orthorhombic BaCoO2 (space group #63) was studied in r2SCAN+rVV10, where its magnetic moment equals 0.25 μ_B/atom. Within PET-OMAD-S (machine-learned potential), tetragonal CaCuBN (space group #129) (remark: without LO-TO splitting) is found to have a highest-frequency Γ mode without LO–TO splitting of 1339 1/cm.